First-principles data

1. Ba2Cu2SO3 (Fmmm): r2SCAN meta-GGA density ρ 5.692 g/cm3, mean nearest-neighbor separation 2.239 angstrom, lattice parameter along the a axis 7.994 angstrom, length of lattice vector b 8.206 angstrom, lattice constant c 8.570 angstrom, mean O–neighbor distance (2 nearest neighbors) 2.063 angstrom
2. FeCo3Pt4Ni6 (Pm): DFT (PBEsol) density ρ 13.33 g/cm3, mean nearest-neighbor separation 2.488 angstrom, lattice parameter along the a axis 4.510 angstrom, length of lattice vector b 2.614 angstrom, lattice constant c 14.50 angstrom, angle β between the conventional lattice vectors a and c 96.08 degrees
3. MoWSnSeS5 (Cm): r2SCAN+D3(BJ) density ρ 5.836 g/cm3, mean nearest-neighbor separation 2.448 angstrom, lattice parameter along the a axis 15.94 angstrom, length of lattice vector b 3.316 angstrom, lattice constant c 7.264 angstrom, angle β between the conventional lattice vectors a and c 109.1 degrees
4. ReVW2Te8 (Imm2): r2SCAN+rVV10 density ρ 8.795 g/cm3, mean nearest-neighbor separation 2.702 angstrom, lattice parameter along the a axis 3.533 angstrom, length of lattice vector b 28.33 angstrom, lattice constant c 6.133 angstrom, mean W–neighbor distance (6 nearest neighbors) 2.725 angstrom
5. Hg6CdSeTe2S4 (Cm): r2SCAN meta-GGA density ρ 7.309 g/cm3, mean nearest-neighbor separation 2.601 angstrom, lattice parameter along the a axis 31.01 angstrom, length of lattice vector b 4.344 angstrom, lattice constant c 6.116 angstrom, angle β between the conventional lattice vectors a and c 101.2 degrees
6. Ag3CuZn4 (R-3m): r2SCAN meta-GGA density ρ 9.002 g/cm3, mean nearest-neighbor separation 2.746 angstrom, lattice parameter along the a axis 5.572 angstrom, lattice constant c 13.35 angstrom, mean Ag–neighbor distance (12 nearest neighbors) 2.766 angstrom, mean Cu–neighbor distance (12 nearest neighbors) 2.766 angstrom
7. In3Au2CoNi4 (Pm): r2SCAN meta-GGA density ρ 10.59 g/cm3, mean nearest-neighbor separation 2.538 angstrom, lattice parameter along the a axis 5.133 angstrom, length of lattice vector b 4.074 angstrom, lattice constant c 7.766 angstrom, angle β between the conventional lattice vectors a and c 94.91 degrees
8. Ni5Pt4FeMn3 (Cm): r2SCAN meta-GGA (remark: not the ground state) density ρ 12.66 g/cm3, mean nearest-neighbor separation 2.502 angstrom, lattice parameter along the a axis 13.48 angstrom, length of lattice vector b 3.735 angstrom, lattice constant c 9.508 angstrom, angle β between the conventional lattice vectors a and c 134.8 degrees
9. InAl2Cu2Ni2 (Amm2): r2SCAN meta-GGA density ρ 7.481 g/cm3, mean nearest-neighbor separation 2.512 angstrom, lattice parameter along the a axis 4.215 angstrom, length of lattice vector b 4.223 angstrom, lattice constant c 20.61 angstrom, mean Al–neighbor distance (14 nearest neighbors) 2.744 angstrom
10. Pb7SnS2Se4Te2 (I4/mmm): r2SCAN meta-GGA density ρ 7.615 g/cm3, mean nearest-neighbor separation 3.012 angstrom, lattice parameter along the a axis 6.232 angstrom, lattice constant c 24.75 angstrom, mean Sn–neighbor distance (6 nearest neighbors) 3.074 angstrom, mean Pb–neighbor distance (6 nearest neighbors) 3.114 angstrom
11. HfTi3N4Se2 (Cm): r2SCAN meta-GGA density ρ 6.628 g/cm3, mean nearest-neighbor separation 2.163 angstrom, lattice parameter along the a axis 14.18 angstrom, length of lattice vector b 3.478 angstrom, lattice constant c 5.997 angstrom, angle β between the conventional lattice vectors a and c 114.8 degrees
12. ordered Cd0.5Zn0.5Si0.5Ge0.5As2 (I-4): r2SCAN meta-GGA density ρ 5.153 g/cm3, mean nearest-neighbor separation 2.426 angstrom, lattice parameter along the a axis 5.781 angstrom, lattice constant c 11.15 angstrom, mean Si–neighbor distance (4 nearest neighbors) 2.375 angstrom, mean Ge–neighbor distance (4 nearest neighbors) 2.438 angstrom